We ran DFT (PBE) on a neutral Al-on-Cd antisite defect in spinel Al$_2$CdO$_4$ (28-atom cell, chemical potentials of the pure elements) (remark: doubtful) and found that its E$_{form}$ is -2.20 eV.
When a neutral Se-on-W antisite defect in 2H-WSe$_2$ (supercell size: 24 atoms, chemical potential limit: W-rich) is calculated with DFT-LDA (remark: doubtful: it includes the strain energy of another functional's geometry), the E$_{form}$ is 5.69 eV.
When a neutral S vacancy (site 2 of 3) in TaMoS3Se (P3m1) (24-atom cell, from the pure elements) is calculated with PET-MAD-S 1.6 (machine-learned potential) (remark: doubtful: it includes the strain energy of another functional's geometry), the E$_{form}$ is 3.29 eV.
When a neutral O vacancy in HfZrO4 (I41/a) (24-atom cell, from the pure elements) is calculated with DFT (PBE) (remark: doubtful: it includes the strain energy of another functional's geometry), the E$_{form}$ is 5.93 eV.
When a neutral As monovacancy in ZnSiAsSb (#160) (28-atom cell, chemical potentials of the pure elements) is calculated with optB88-vdW (remark: doubtful: it includes the strain energy of another functional's geometry), the E$_{form}$ is 1.84 eV.
When a neutral Ga-on-Sb antisite defect in GaSb-I (supercell size: 32 atoms, chemical potential limit: Sb-rich) is calculated with DFT (PBE) (remark: doubtful), the E$_{form}$ is 1.04 eV.
When a neutral Si-on-Ge antisite defect in Ge$_3$Si$_3$N$_8$ (#174) (28-atom cell, chemical potentials of the pure elements) is calculated with PET-OMat-S (machine-learned potential), the E$_{form}$ is -2.43 eV.
We ran DFT (r2SCAN) on a neutral Ge-on-Pb antisite (site 2 of 3) in Pb3GeSi3C5 (P3m1) (36-atom cell, from the pure elements) (remark: doubtful: it includes the strain energy of another functional's geometry) and found that its E$_{form}$ is -2.30 eV.
When a neutral Al vacancy in GaAlAsSb (R3m) (28-atom cell, from the pure elements) is calculated with PET-MAD-S 1.6 (machine-learned potential), the E$_{form}$ is 3.37 eV.
When a neutral Al-on-Ga antisite defect (next to 3 As and 1 Sb) in Al$_3$Ga$_2$As$_3$Sb$_2$ (#1) (30-atom cell, chemical potentials of the pure elements) is calculated with PBE+D3 (remark: doubtful: it includes the strain energy of another functional's geometry), the E$_{form}$ is -0.20 eV.
We ran DFT (PBE) on the neutral Li interstitial in SiC (#119) (Si-rich chemical potentials, 32 atoms per supercell, biaxial ε$_∥$ = +1% in (001)) and found that its E$_{form}$ is 1.75 eV.
When a neutral C vacancy in CSi3 (P-4m2) (32-atom cell, Si-rich) is calculated with PET-OMAD-S (machine-learned potential), the E$_{form}$ is 1.87 eV.
We ran DFT (PBEsol) on a neutral S-on-W antisite in a sheet of WS2 (36-atom cell, W-rich) (remark: doubtful: it includes the strain energy of another functional's geometry) and found that its E$_{form}$ is 7.01 eV.
We ran PET-OMat-S (machine-learned potential) on a neutral Se monovacancy in a sheet of Ga$_2$SeS (36-atom cell, chemical potentials of the pure elements) and found that its E$_{form}$ is 2.34 eV.
We ran DFT (PBEsol) on the neutral Si self-interstitial in SnSi$_3$O$_8$ (#5) (24-atom cell, chemical potentials of the pure elements) (remark: doubtful) and found that its E$_{form}$ is 0.68 eV.
We ran DFT-LDA on a neutral Ge-on-Si antisite defect (next to 4 C) in Si$_2$CGe (#160) (32-atom cell, chemical potentials of the pure elements) (remark: doubtful: it includes the strain energy of another functional's geometry) and found that its E$_{form}$ is 0.75 eV.
We ran DFT (PBE) on the neutral C interstitial in LaZn$_2$ (#227) (supercell size: 24 atoms, chemical potential limit: Zn-rich) (remark: doubtful) and found that its E$_{form}$ is 1.93 eV.
When a neutral Nd monovacancy in rock salt NdS (supercell size: 32 atoms, chemical potential limit: S-rich) is calculated with MACE-MPA-0 (machine-learned potential), the E$_{form}$ is -2.32 eV.
When a neutral Si-on-P antisite defect (site 1 of 3) in a sheet of SiP (supercell size: 36 atoms, chemical potential limit: P-rich) is calculated with DFT (PBEsol), the E$_{form}$ is 2.30 eV.
We ran DFT (PBEsol) on a neutral Si monovacancy (site 8 of 8) in Sn$_3$Si$_4$ (#8) (supercell size: 42 atoms, chemical potential limit: Si-rich) and found that its E$_{form}$ is -0.71 eV.
When the neutral H interstitial in Cr$_2$Nb$_2$CN (#11) (24-atom cell, chemical potentials of the pure elements) is calculated with MACE-MPA-0 (machine-learned potential), the E$_{form}$ is -0.14 eV.
When a neutral C-on-Zr antisite defect in ZrSiC$_2$ (#160) ((0001) biaxial strain ε = +3.6% (indexed on the ordered crystal's axes), 28 atoms per cell, elemental reference states) is calculated with DFT (PBEsol), the E$_{form}$ is 4.47 eV.
We ran DFT (PBEsol) on a neutral oxygen self-interstitial (O_i) in trigonal ordered AlIn0.5Ga0.5O3 (No. 164) (relative to the pure elements, supercell of 30 atoms) (remark: doubtful: it includes the strain energy of another functional's geometry) and found that its E$_{form}$ is 1.65 eV.
We ran DFT-LDA on a neutral bismuth monovacancy (V_Bi) in rhombohedral GeBiSbTe4 (#160) (relative to the pure elements, supercell of 28 atoms) (remark: doubtful: it includes the strain energy of another functional's geometry) and found that its E$_{form}$ is 2.45 eV.
We ran MACE-MPA-0 (machine-learned potential) on a neutral Se monovacancy (next to 2 Mo and 1 Ta) in Mo$_2$WTaSe$_8$ (#25) (24-atom cell, chemical potentials of the pure elements) (remark: doubtful: it includes the strain energy of another functional's geometry) and found that its E$_{form}$ is 2.17 eV.
When a neutral Al monovacancy (next to 6 Al and 4 Pt) in Al$_6$CuPt$_2$ (#164) (36-atom cell, chemical potentials of the pure elements) is calculated with optB88-vdW (remark: doubtful: it includes the strain energy of another functional's geometry), the E$_{form}$ is 2.29 eV.
When a neutral P-on-Zn antisite defect in ZrZn$_4$P$_2$As$_2$ (#123) (36-atom cell, chemical potentials of the pure elements) is calculated with DFT (PBEsol), the E$_{form}$ is 1.04 eV.
When a neutral S vacancy (next to 3 Mo) in MoVS4 (P-6m2) (24-atom cell, from the pure elements) is calculated with PBE+D3(BJ), the E$_{form}$ is 3.28 eV.
We ran DFT-LDA on the neutral F interstitial in cristobalite SiO$_2$ (#92) (supercell size: 24 atoms, chemical potential limit: O-rich) and found that its E$_{form}$ is 0.25 eV.
We ran DFT (PBEsol) on a neutral O monovacancy (next to 1 Mg and 3 Zn) in Zn$_2$CdMgO$_4$ (#156) (32-atom cell, chemical potentials of the pure elements) and found that its E$_{form}$ is 4.53 eV.
We ran PET-OMat-S (machine-learned potential) on a neutral Br monovacancy in wurtzite LiBr (#186) (supercell size: 36 atoms, chemical potential limit: Li-rich) and found that its E$_{form}$ is 0.46 eV.
When a neutral N monovacancy in Ti$_4$C$_3$N (#166) (32-atom cell, chemical potentials of the pure elements) is calculated with PET-MAD-S 1.6 (machine-learned potential), the E$_{form}$ is 2.97 eV.